First-principles data

An O atom (neighbours In at 2.12 Å (which has 5 O), In at 2.13 Å (5 O), In at 2.23 Å (6 O), In at 2.62 Å (6 O); 3.22 Å from the defect) at an O vacancy (charge +1; the missing O was bonded to 4 In; nearest metals In at 2.2 Å, In at 2.2 Å, In at 2.3 Å, In at 2.7 Å and In at 3.8 Å) in amorphous indium gallium zinc oxide with an atomic ratio of In:Ga:Zn = 4:1:1 was studied in HSE06 on r2SCAN geometries (remark: a learned potential made the glass; it may ionize in a larger cell; this form is never the stable one in HSE06), where its integrated s spin density within the atom's PAW sphere equals 0.006 electrons and its p-orbital spin population in the atom's PAW sphere equals 0.033 electrons. Within r²SCAN, an O atom (neighbours Ga at 1.89 Å (which has 3 O), Zn at 1.99 Å (4 O), Zn at 2.02 Å (4 O), Zn at 2.11 Å (4 O); 3.04 Å from the defect) at an O vacancy (charge +1; the missing O was bonded to 1 In, 1 Ga and 1 Zn; nearest metals Ga at 1.8 Å, Zn at 2.1 Å, In at 2.4 Å, Zn at 3.3 Å and Zn at 3.8 Å) in amorphous indium gallium zinc oxide with an atomic ratio of In:Ga:Zn = 5:1:6 (remark: a learned potential made the glass; it may ionize in a larger cell; this form is never the stable one in HSE06) is found to have an integrated s spin density within the atom's PAW sphere of 0.007 electrons and a p-orbital spin population in the atom's PAW sphere of 0.056 electrons. An In atom (neighbours O at 2.06, 2.16, 2.16, 2.20 and 2.21 Å; nearest metal Zn at 2.99 Å; 4.58 Å from the defect) at an O vacancy (charge +1; the missing O was bonded to 2 In and 2 Zn; nearest metals Zn at 2.0 Å, In at 2.0 Å, In at 2.4 Å, Zn at 2.8 Å and In at 3.4 Å) in amorphous indium gallium zinc oxide with an atomic ratio of In:Ga:Zn = 2:1:3 was studied in r²SCAN (remark: a learned potential made the glass; it may ionize in a larger cell; this form is never the stable one in HSE06), where its integrated s spin density within the atom's PAW sphere equals 0.003 electrons, its p-orbital spin population in the atom's PAW sphere equals 0.000 electrons and its d spin density integrated over the atom's PAW sphere equals 0.000 electrons. Within LAK on r2SCAN geometries, an In atom (neighbours O at 2.03, 2.11, 2.21, 2.24 and 2.27 Å; nearest metal Ga at 2.91 Å; 4.86 Å from the defect) at an O vacancy (charge +1; the missing O was bonded to 1 In, 1 Ga and 1 Zn; nearest metals In at 2.3 Å, Zn at 2.3 Å, Ga at 2.6 Å, Zn at 3.2 Å and Zn at 3.4 Å) in reduced-density amorphous InGaZnO4 (ρ = 5.53 g cm⁻³) (remark: a learned potential made the glass; it may ionize in a larger cell) is found to have an integrated s spin density within the atom's PAW sphere of 0.003 electrons, a p-orbital spin population in the atom's PAW sphere of 0.001 electrons and a d spin density integrated over the atom's PAW sphere of 0.000 electrons. Within r²SCAN, an O atom (neighbours Ga at 1.93 Å (which has 6 O), Ga at 1.95 Å (5 O), Ga at 1.96 Å (5 O), Ga at 2.04 Å (4 O); 4.39 Å from the defect) at an O vacancy holding one H (charge 0; as H on metal; the missing O was bonded to 3 Ga; nearest metals Ga at 1.8 Å, Ga at 2.0 Å, Ga at 2.6 Å, Ga at 2.7 Å and Ga at 3.0 Å) in amorphous Ga2O3 (remark: a learned potential made the glass; it may ionize in a larger cell; this form is never the stable one in HSE06) is found to have an integrated s spin density within the atom's PAW sphere of 0.008 electrons and a p-orbital spin population in the atom's PAW sphere of 0.032 electrons. An O atom (neighbours Zn at 2.00 Å (which has 4 O), Zn at 2.03 Å (5 O), Zn at 2.04 Å (4 O), In at 2.19 Å (5 O); 2.38 Å from the defect) with the most spin in its sphere at interstitial H (charge 0; as H on metal; nearest metals Zn at 1.7 Å, Zn at 1.8 Å, Zn at 2.5 Å, Zn at 3.1 Å and In at 3.3 Å) in amorphous In-Zn oxide (In:Zn = 1:2) was studied in HSE06 on r2SCAN geometries (remark: a learned potential made the glass; the structure isn't a minimum in HSE06; this form is never the stable one in HSE06), where its integrated s spin density within the atom's PAW sphere equals 0.006 electrons and its p-orbital spin population in the atom's PAW sphere equals 0.237 electrons. Within LAK on r2SCAN geometries, a Zn atom (neighbours O at 1.92, 1.96, 2.08, 2.08 and 2.19 Å; nearest metal Zn at 2.61 Å; 3.9 Å from the defect) at interstitial H (charge 0; as H on metal; nearest metals In at 1.9 Å, Ga at 2.0 Å, Zn at 2.4 Å, In at 3.5 Å and Zn at 3.6 Å) in amorphous indium gallium zinc oxide with an atomic ratio of In:Ga:Zn = 3:1:1 (remark: a learned potential made the glass; the structure isn't a minimum in HSE06; this form is never the stable one in HSE06) is found to have an integrated s spin density within the atom's PAW sphere of -0.005 electrons, a p-orbital spin population in the atom's PAW sphere of 0.001 electrons and a d spin density integrated over the atom's PAW sphere of 0.024 electrons. A Zn atom (neighbours O at 1.97, 2.03, 2.07, 2.13 and 2.14 Å; nearest metal Ga at 2.79 Å; 3.32 Å from the defect) at interstitial H (charge 0; as H on metal; nearest metals Zn at 1.8 Å, Zn at 2.4 Å, Ga at 2.7 Å, Ga at 2.8 Å and In at 3.3 Å) in amorphous In-Ga-Zn oxide (In:Ga:Zn = 1:3:6) was studied in r²SCAN (remark: a learned potential made the glass; the structure isn't a minimum in HSE06; this form is never the stable one in HSE06), where its integrated s spin density within the atom's PAW sphere equals -0.001 electrons, its p-orbital spin population in the atom's PAW sphere equals 0.000 electrons and its d spin density integrated over the atom's PAW sphere equals 0.001 electrons. A Zn atom (neighbours O at 1.92, 1.97, 1.99 and 2.14 Å; nearest metal Ga at 3.00 Å; 4.4 Å from the defect) at an O vacancy (charge +1; the missing O was bonded to 4 Zn; nearest metals Zn at 1.7 Å, Zn at 1.7 Å, Zn at 2.2 Å, Zn at 3.2 Å and Zn at 3.3 Å) in amorphous Ga-Zn mixed oxide with a molar Ga-to-Zn ratio of 1:2 was studied in r²SCAN (remark: a learned potential made the glass; the structure isn't a minimum in HSE06; this form is never the stable one in HSE06), where its integrated s spin density within the atom's PAW sphere equals 0.002 electrons, its p-orbital spin population in the atom's PAW sphere equals 0.003 electrons and its d spin density integrated over the atom's PAW sphere equals 0.003 electrons. An O atom (neighbours Ga at 2.00 Å (which has 5 O), In at 2.15 Å (4 O), In at 2.28 Å (6 O), In at 2.41 Å (6 O); 3.18 Å from the defect) at an O vacancy (charge +1; the missing O was bonded to 2 In and 1 Ga; nearest metals In at 1.7 Å, In at 2.1 Å, Ga at 2.1 Å, Ga at 3.2 Å and Zn at 3.4 Å) in amorphous In-Ga-Zn oxide (In:Ga:Zn = 2:1:2) was studied in LAK on r2SCAN geometries (remark: a learned potential made the glass; it may ionize in a larger cell; this form is never the stable one in HSE06), where its integrated s spin density within the atom's PAW sphere equals 0.006 electrons and its p-orbital spin population in the atom's PAW sphere equals 0.066 electrons. Within LAK on r2SCAN geometries, an O atom (neighbours Ga at 1.84 Å (which has 4 O), Zn at 1.86 Å (3 O), Zn at 1.95 Å (4 O); 3.68 Å from the defect) at an O vacancy holding one H (charge 0; as H on metal; the missing O was bonded to 1 In, 1 Ga and 2 Zn; nearest metals Ga at 1.8 Å, Zn at 2.3 Å, In at 2.5 Å, Zn at 2.5 Å and Ga at 3.4 Å) in amorphous indium gallium zinc oxide with an atomic ratio of In:Ga:Zn = 1:1:2 (remark: a learned potential made the glass; this form is never the stable one in HSE06) is found to have an integrated s spin density within the atom's PAW sphere of 0.005 electrons and a p-orbital spin population in the atom's PAW sphere of 0.074 electrons. An In atom (neighbours O at 2.06, 2.14, 2.15, 2.22 and 2.24 Å; nearest metal Zn at 2.90 Å; 3.84 Å from the defect) at interstitial H (charge 0; as H on metal; nearest metals Zn at 1.8 Å, Zn at 1.8 Å, Zn at 2.9 Å, Zn at 3.1 Å and In at 3.6 Å) in amorphous In-Zn mixed oxide with a molar In-to-Zn ratio of 1:1 was studied in r²SCAN (remark: a learned potential made the glass; this form is never the stable one in HSE06), where its integrated s spin density within the atom's PAW sphere equals -0.003 electrons, its p-orbital spin population in the atom's PAW sphere equals -0.002 electrons and its d spin density integrated over the atom's PAW sphere equals 0.002 electrons. An O atom (neighbours In at 2.10 Å (which has 6 O), Zn at 2.11 Å (5 O), In at 2.12 Å (6 O), In at 2.23 Å (4 O); 2.9 Å from the defect) at an O vacancy (charge +1; the missing O was bonded to 2 In and 1 Zn; nearest metals Zn at 2.0 Å, In at 2.0 Å, In at 2.0 Å, In at 3.6 Å and Zn at 3.6 Å) in amorphous In-Zn mixed oxide with a molar In-to-Zn ratio of 2:1 was studied in r²SCAN (remark: a learned potential made the glass; the structure isn't a minimum in HSE06; it may ionize in a larger cell; this form is never the stable one in HSE06), where its integrated s spin density within the atom's PAW sphere equals 0.008 electrons and its p-orbital spin population in the atom's PAW sphere equals 0.065 electrons. An O atom (neighbours Ga at 1.84 Å (which has 3 O), Ga at 1.87 Å (4 O), Zn at 1.97 Å (4 O); 3.18 Å from the defect) at an O vacancy holding one H (charge 0; as H on metal; the missing O was bonded to 1 Ga and 2 Zn; nearest metals Zn at 1.8 Å, Zn at 2.1 Å, Zn at 2.7 Å, Zn at 2.8 Å and Ga at 2.8 Å) in amorphous Ga-Zn mixed oxide with a molar Ga-to-Zn ratio of 1:5 was studied in LAK on r2SCAN geometries (remark: a learned potential made the glass; the structure isn't a minimum in HSE06; this form is never the stable one in HSE06), where its integrated s spin density within the atom's PAW sphere equals 0.007 electrons and its p-orbital spin population in the atom's PAW sphere equals 0.085 electrons. A Ga atom (neighbours O at 1.81, 1.88, 1.92 and 1.92 Å; H at 2.00 Å; nearest metal Ga at 2.86 Å; 1.89 Å from the defect) at an O vacancy holding one H (charge 0; as H on metal; the missing O was bonded to 3 Ga; nearest metals Ga at 1.9 Å, Ga at 1.9 Å, Ga at 2.5 Å, Ga at 3.3 Å and Ga at 3.3 Å) in amorphous indium gallium zinc oxide with an atomic ratio of In:Ga:Zn = 1:3:2 was studied in r²SCAN (remark: a learned potential made the glass; this form is never the stable one in HSE06), where its integrated s spin density within the atom's PAW sphere equals 0.004 electrons, its p-orbital spin population in the atom's PAW sphere equals 0.004 electrons and its d spin density integrated over the atom's PAW sphere equals 0.002 electrons. Within r²SCAN, an In atom (neighbours O at 2.01, 2.02, 2.11 and 2.16 Å; nearest metal Ga at 3.34 Å; 4.11 Å from the defect) at an O vacancy (charge +1; the missing O was bonded to 1 In and 2 Ga; nearest metals Ga at 1.7 Å, In at 2.1 Å, Ga at 2.3 Å, Ga at 3.2 Å and Ga at 3.7 Å) in amorphous indium gallium zinc oxide with an atomic ratio of In:Ga:Zn = 2:3:1 (remark: a learned potential made the glass; this form is never the stable one in HSE06) is found to have an integrated s spin density within the atom's PAW sphere of 0.002 electrons, a p-orbital spin population in the atom's PAW sphere of 0.001 electrons and a d spin density integrated over the atom's PAW sphere of 0.000 electrons.